First-principles data

Task: estimate the DD-r2SCAN result for Se on Si's site next to a vacancy of Si in diamond cubic Si [Fd-3m] (in its lowest form at each charge) (remark: the spin is unsure).
Answer: relaxation volume (charge 0) -9.5 Å³, slope of the formation energy with tensile biaxial strain in the (001) plane (charge 0) 74 meV/%, slope of the formation energy with tensile strain under uniaxial stress along [110] (charge 0, minimum over orientations) 2 meV/% and slope of the formation energy with tensile strain under uniaxial stress along [110] (charge 0, maximum over orientations) 68 meV/%

Q: What does r²SCAN give for the C_Si-Kᵢ associate in alpha-quartz SiO₂ [P3₂21] (in its lowest form at each charge) (remark: depends on the cell's size; not checked against measurements)?
A: The relaxation volume (charge +1, Fermi level at the valence band top) is -0.8 Å³, the relaxation volume (charge +1, Fermi level at the conduction band bottom) is 14.1 Å³, the slope of the formation energy with tensile biaxial strain in the (001) plane (charge +1, Fermi level at the valence band top) is -37 meV/%, the slope of the formation energy with tensile strain under uniaxial stress along [100] (charge +1, Fermi level at the valence band top, minimum over orientations) is -71 meV/% and the slope of the formation energy with tensile strain under uniaxial stress along [100] (charge +1, Fermi level at the valence band top, maximum over orientations) is 31 meV/%.

Task: estimate the HSE06 result for interstitial Mg in zinc-blende AlAs [F-43m] (in the lowest form on its migration path) (remark: not checked against measurements).
Answer: relaxation volume (charge +2, Fermi level at the valence band top) 16.1 Å³ and relaxation volume (charge +2, Fermi level at the conduction band bottom) 9.2 Å³

Task: estimate the PBEsol result for the point defect Fᵢ in zinc blende ZnSe (in the lowest form on its migration path) (remark: not checked against measurements).
Answer: relaxation volume (charge -1, Fermi level at the valence band top) 4.5 Å³ and relaxation volume (charge -1, Fermi level at the conduction band bottom) -5.2 Å³

Task: estimate the r²SCAN result for the Ga_As-O_As associate in zinc blende GaAs [F4̄3m] (in its lowest form at each charge).
Answer: relaxation volume (charge -1, Fermi level at the valence band top) -11.9 Å³, relaxation volume (charge -1, Fermi level at the conduction band bottom) -29.7 Å³, slope of the formation energy with tensile biaxial strain in the (001) plane (charge -1, Fermi level at the valence band top, minimum over orientations) 46 meV/%, slope of the formation energy with tensile biaxial strain in the (001) plane (charge -1, Fermi level at the valence band top, maximum over orientations) 93 meV/%, slope of the formation energy with tensile strain under uniaxial stress along [110] (charge -1, Fermi level at the valence band top, minimum over orientations) -14 meV/% and slope of the formation energy with tensile strain under uniaxial stress along [110] (charge -1, Fermi level at the valence band top, maximum over orientations) 62 meV/%

Q: What does r²SCAN give for the point defect Tc_Al in sapphire (Al₂O₃) (in its lowest form at each charge) (remark: not checked against measurements)?
A: The relaxation volume (charge -1, Fermi level at the valence band top) is 9.6 Å³ and the relaxation volume (charge -1, Fermi level at the conduction band bottom) is 1.6 Å³.

Q: What does DD-r2SCAN give for F on O's site next to N on O's site in Si2N2O [Cmc21] (in its lowest form at each charge) (remark: not checked against measurements)?
A: The relaxation volume (charge 0) is 3.3 Å³, the slope of the formation energy with tensile biaxial strain in the (001) plane (charge 0) is -72 meV/% and the slope of the formation energy with tensile strain under uniaxial stress along [100] (charge 0) is -43 meV/%.

Task: estimate the HSE06 result for the Ca_Ga-Gaᵢ associate in wurtzite GaN [P6₃mc] (in its lowest form at each charge) (remark: not checked against measurements).
Answer: relaxation volume (charge 0) 29.8 Å³, slope of the formation energy with tensile biaxial strain in the (001) plane (charge 0) -383 meV/%, slope of the formation energy with tensile strain under uniaxial stress along [100] (charge 0, minimum over orientations) -185 meV/% and slope of the formation energy with tensile strain under uniaxial stress along [100] (charge 0, maximum over orientations) -79 meV/%